orthorhombic magnesium metasilicate perovskite, substitutional germanium impurity at the magnesium site (GeMg), 1 in every 8 substituted by r2SCAN+D3(BJ) → ΔE_sub 6.31 eV
YAu2Si2 [I4/mmm], Al substituting for Si, 1 in 10 by TM (remark: doubtful: it includes the strain energy of another functional's geometry) → ΔE_sub -0.02 eV